DFT results

reaction of H$_3$O⁺(aq) with the SiO$_2$ model cluster Si(OH)F$_2$-OSi(OH)$_3$ that hydrolyzes the Si–O bond, 3 added explicit waters, c(etchant) = 1 mol/L, along the associative path by ωB97M-V/SMD//B3LYP-D4 (remark: this method missed its lab check; probably too high, as the hydronium must stay beside the bond) -> Gibbs energy change ΔG for forming the prereaction complex from the separated reactants at 25 °C 25.5 kJ/mol, activation free energy from the separated reactants to the first transition state (Si–O bond formation) at 25 °C 54.5 kJ/mol, free-energy difference at 25 °C (first intermediate, an adduct, minus separated reactants) 47.8 kJ/mol, TS2 free energy referenced to the free reactants (H-transfer step, T = 25 °C) 74.2 kJ/mol, relative free energy at 25 °C of the adduct formed as the second intermediate, with the sum of the isolated reactants set to zero 71.5 kJ/mol, free energy of the third activated complex (H transfer) relative to the sum of the individual reactant free energies at 25 °C 74.3 kJ/mol
gas-phase ion-pair formation e⁻ + In(NEtMe)3 → In(NEtMe)2⁻ + NEtMe⁺ (rearranged) + e⁻ by r²SCAN-D4//ωB97X-D3(BJ) (remark: not checked against measurements) -> thermodynamic threshold (T = 0 K) 5.45 eV
CH$_2$CCHC(CH$_2$)O* + O* -> CH$_2$C(O)CHCCH* + OH* on Mo (110) by harmonic transition-state theory on RPBE//rev-vdW-DF2 (remark: a lower minimum lies just before the saddle) -> log10 of the forward rate constant in s⁻¹ at 200 °C, per site at unit coverages 0.4, log10 of the forward rate constant in s⁻¹ at 300 °C, per site at unit coverages 2.6, log10 of the forward rate constant in s⁻¹ at 400 °C, per site at unit coverages 4.2
In$_2$O$_3$ (amorphous), hydroxyl's O at interstitial H (charge -1; with two electrons trapped on metals) by r²SCAN (remark: such values missed their lab check; a learned potential made the glass; most sites may ionize in a larger cell; some sites aren't minima in HSE06; most sites include a lasting rearrangement of the glass; most sites are probably less stable than at charge +1) -> ¹⁷O C_Q magnitude (mean of 16 sites) 4.96 MHz, minimum absolute nuclear quadrupole coupling constant C_Q of oxygen-17 among 16 sites 3.36 MHz, ¹⁷O C_Q magnitude (max of 16 sites) 6.39 MHz, standard deviation (1σ) of the magnitude of the ¹⁷O quadrupolar coupling constant C_Q over 16 sites 0.92 MHz
substitutional lanthanum defect (La_Hf) in a junction of orthorhombic Hf$_{0.5}$Zr$_{0.5}$O$_2$ between two W(001) slabs, distance 2.4 Å to the electrode's outermost atomic plane, interface 1, bonds to 6 O, 7.5×10¹³ cm⁻² by PBEsol (remark: one site in one model; includes another atom's leaving its site; not checked against measurements) -> ΔE$_{form}$ (Fermi level of the electrode, dhcp La and hcp Hf reference phases) -0.84 eV
[Mn(C$_2$H$_7$NO)(H$_2$O)$_4$]²⁺ dissolved in water, octahedral, sextet, ligand bound by 1 alcohol OH and 1 amine N, protonated at coordinated alcohol O; ligand, in any protonation state: ethanolamine by B3LYP-D4/C-PCM with no outer waters -> manganese–amine nitrogen bond length 2.236 Å, bond length from Mn to the ligand's alcohol OH 2.249 Å, shortest Mn–O(water) distance 2.210 Å, largest Mn–O$_w$ bond distance 2.232 Å
α-quartz GeO$_2$ [P3$_1$21, trigonal], $\mathrm{Ru_{i}}$ by r²SCAN with HSE06 band edges (remark: a lower state may be missing; an unsure finite-size correction) -> ZPL energy for electron capture by the +3 charge state 3.19 eV, lattice relaxation energy for electron capture by the +3 charge state 1.06 eV, FWHM at room temperature of the luminescence from electron capture by a centre of charge +3 0.62 eV
AlEt3 adsorbed on hydroxylated monoclinic HfO2(-111), with 2.3 terminal OH and 2.3 bridging OH per nm², non-dissociative adsorption, θ = 0.76 nm⁻² by r²SCAN+rVV10 (remark: not checked against measurements; counts from the monomer, though the vapour can be largely dimers; a bond of the surface opens) -> E$_{ads}$ (negative for stable adsorption) -2.25 eV
Ir [Fm$\bar{3}$m, cubic], [111] tensile deformation with full transverse and shear relaxation by r²SCAN -> minimum phonon frequency over q-points commensurate with a small supercell at a tensile strain of 5% (excluding acoustic modes at Γ, imaginary given as negative) 2.10 THz, minimum phonon frequency over q-points commensurate with a small supercell at a tensile strain of 7.5% (excluding acoustic modes at Γ, imaginary given as negative) -0.23 THz
transition state 3 in the aqueous-phase Si–O scission of the SiO$_2$ model cluster Si(OSiH$_3$)$_2$F-OSiH$_3$ by H$_2$SO$_4$, 3 further explicit waters, etchant at 1 mol/L, its parts already together, associative path; at this point: Si-O breaks by ωB97M-V/SMD//B3LYP-D4 -> Si-O WBO (bond to leaving group) 0.25, central Si atomic charge (IAO) 1.94 e, intrinsic atomic orbital (IAO) charge of the departing oxygen -0.84 e
single CO molecule on pristine unsupported hexagonal BL SiO$_2$ by transition-state theory on r²SCAN+rVV10 (remark: not checked against measurements; rough, by a factor of ten or more; no tunnelling) -> decadic logarithm of the sheet penetration rate (s⁻¹ per opening, from free gas at 1 bar, 25 °C) -7.0, log10(prefactor/s⁻¹) for single-pore barrier crossing from the gas (p = 1 bar, T = 25 °C) 3.8, decadic logarithm of the sheet penetration rate (s⁻¹ per opening, from free gas at 1 bar, 400 °C) -0.4, log10(prefactor/s⁻¹) for single-pore barrier crossing from the gas (p = 1 bar, T = 400 °C) 4.4
an O dangling bond (backed by one Hf) near the interface of amorphous HfO2 on monolayer WS2, 1.4 Å into the amorphous HfO2 from interface 1, total charge 0, reaction: O-H + H′2 → O-H′ + HH′ by r²SCAN+rVV10 + transition-state theory with a kT/h prefactor (remark: one path at one site in one model; more than one step, with one saddle converged; not checked against measurements) -> base-10 logarithm of the zero-point-corrected forward rate in s⁻¹ at 125 °C -7.6, base-10 logarithm of the zero-point-corrected forward rate in s⁻¹ at 400 °C 1.0, zero-point-corrected log10 of the reverse reaction rate in s⁻¹ at 125 °C -6.9, zero-point-corrected log10 of the reverse reaction rate in s⁻¹ at 400 °C 1.4
wurtzite GaN, $\mathrm{N_{Ga}}$, μ$_{tot}$(q = -1) = 1 μB, μ$_{tot}$(q = -2) = 2 μB by HISS (remark: the spin is unsure; such barriers missed their lab check, and real ones can be far lower) -> classical electron-capture energy barrier from the crossing of the configuration-coordinate curves, initial charge -1 0.00 eV, activation barrier for capture of an electron at charge -1, Marcus model 0.00 eV, Marcus barrier for hole capture in charge state -2 0.77 eV
amorphous oxide with a metal composition of In:Ga:Zn = 1:3:6, In atom (neighbours O at 2.07, 2.10, 2.15, 2.19 and 2.31 Å; nearest metal Ga at 3.18 Å; 5.01 Å from the defect) at an O vacancy (charge +1; the missing O was bonded to 1 Ga and 3 Zn; nearest metals Ga at 1.8 Å, Zn at 1.9 Å, Zn at 2.3 Å, Zn at 2.7 Å and Zn at 3.0 Å) by r²SCAN (remark: not checked against measurements; a learned potential made the glass; this method's Ga and In couplings were 30 to 70% too small in two measured radicals; the isotropic part lacks core polarization; this form is never the stable one in HSE06) -> a$_{iso}$(¹¹⁵In) 65.9 MHz, smallest-magnitude principal value of the ¹¹⁵In hyperfine tensor 63.9 MHz, ¹¹⁵In hyperfine interaction along the principal axis of second-strongest coupling 64.1 MHz, principal value of A(¹¹⁵In) with the largest magnitude 69.8 MHz
extra Li atom in organosilicate glass (SiCOH) whose bridges are one-quarter CH$_2$, net charge +1, mean of per-cell minimum-energy sites by r²SCAN (remark: this method missed its lab check; the glass is a bond-switching model) -> nearest-neighbor distance of Li 1.94 Å
hydroxylated monoclinic ZrO2(-111), with 4.5 bridging OH per nm², reaction O-H* + Hf(NO3)4 → O-Hf(NO3)3* + HNO3, 1.33 nm² cell, gas at 10 Pa by transition-state theory on rev-vdW-DF2//r²SCAN+rVV10 (remark: this method missed its lab check on sticking probabilities; a higher saddle may lie on the way; a lower path may exist; the saddle may be that of another motion) -> log10 k$_r$ (reverse reaction, k$_r$ in s⁻¹) at 250 °C 12.0, log10 of the probability of reaction per gas-surface collision at 250 °C 0.0
the reaction Ta(N(CH3)2)2(NH2)* → Ta(N(CH3)2)2* + NH2* on N-terminated ε-TaN(10-11) by optB88-vdW//rev-vdW-DF2 (remark: this method puts whole depositions too far uphill) -> energy of reaction with all species adsorbed separately -0.47 eV
W [Im$\bar{3}$m, cubic], isolated [111] nanowire with a diameter of 0.47 nm, made, 3-atom repeat unit, axial transport at 300 K by r²SCAN (remark: not checked against measurements; magnetic here, unlike the bulk, perhaps spuriously; functionals differ widely on its moments; another spin state competes) -> Sharvin conductance at a Fermi-level offset of -0.2 eV 5.57 G₀, Sharvin conductance at a Fermi-level offset of -0.1 eV 4.87 G₀, Sharvin conductance at a Fermi-level offset of +0.1 eV 5.38 G₀, Sharvin conductance at a Fermi-level offset of +0.2 eV 5.61 G₀
beta-Si$_3$N$_4$, $\mathrm{Sn_{Si}}$, lowest formation energy configuration for each q by HSE06 (remark: not checked against measurements) -> relaxation volume at charge -2, Fermi level at the top of the valence band 10.1 Å³, Ω$_{rel}$ for q = -2 with E$_F$ at the conduction-band minimum 5.7 Å³, dE_f/dε_∥ ((001) biaxial strain, tension positive, charge state -2, E$_F$ = E$_{VBM}$) -343 meV/%, strain derivative of the defect formation energy for uniaxial stress along [100] (tensile strain positive), charge state -2, E$_F$ at the VBM, minimum over defect orientations -239 meV/%, formation energy change per unit tensile strain under [100] uniaxial stress, highest value over orientations, q = -2, E$_F$ at the valence band maximum 28 meV/%
bare Ru(0001), band of the umbrella of CH3 bonded to O (one mode per cell) at the reacting site before the step OMe* + H* → MeOH (earlier: MeOH dissociates at a bond to H), 1.0 nm² cell by PBEsol (remark: such values missed their lab check in r2SCAN+rVV10) -> harmonic vibrational frequency 1376 cm⁻¹
Si in place of Al at the 180° domain wall on (21-30) in wurtzite AlN, an IDB* with a kink every 2½ cells, whose step moves those kinks, at +4% biaxial strain across the polar axis, charge +1, one defect per 83 Å² of wall by PBEsol on r²SCAN+rVV10 geometries (remark: not checked against measurements; uncorrected for its images' field, which can attract the wall) -> E$_{bind}$ (defect–wall, positive when attractive) 0.067 eV, defect energy offset between the two domains, magnitude 0.000 eV
dissociation of adsorbed C$_2$H$_5$ into adsorbed C$_2$H$_4$ and H on Co(0001) by optB88-vdW//rev-vdW-DF2 (remark: not checked against measurements) -> energy of reaction with all species adsorbed separately -0.32 eV
InGaZnO$_4$ (amorphous), In atom (neighbours O at 2.06, 2.08, 2.15 and 2.27 Å; nearest metal Ga at 3.08 Å; 1.99 Å from the defect) with the most spin in its sphere at an O vacancy (charge +1; the missing O was bonded to 2 In, 1 Ga and 1 Zn; nearest metals In at 2.0 Å, Zn at 2.2 Å, Ga at 2.3 Å, In at 2.8 Å and Zn at 3.2 Å) by HSE06 on r²SCAN geometries (remark: not checked against measurements; a learned potential made the glass; it may ionize in a larger cell; this method's Ga and In couplings were 30 to 70% too small in two measured radicals; the isotropic part lacks core polarization; this form is never the stable one in HSE06) -> a$_{iso}$(¹¹⁵In) 3344 MHz, smallest-magnitude principal value of the ¹¹⁵In hyperfine tensor 3268 MHz, ¹¹⁵In hyperfine interaction along the principal axis of second-strongest coupling 3272 MHz, principal value of A(¹¹⁵In) with the largest magnitude 3493 MHz
bare (001) surface of C54-TiSi$_2$, N atom (bonded to 2 C and Si, and to Ti of the surface; one of 2 alike) of intact adsorbed SiH2(NEt2)2, surface coverage 0.64 nm⁻² by RPBE ΔSCF on r²SCAN+rVV10 geometries (remark: not checked against measurements; the thin slab distorts; the surface is metastable, as it has a lower form; partly dissociated, with a bond stretched by over 18%) -> core-level N 1s binding-energy shift (relative to N bonded to 2 C and Si in gaseous SiH2(NEt2)2, after adding the adsorbate-free surface's work function) -1.58 eV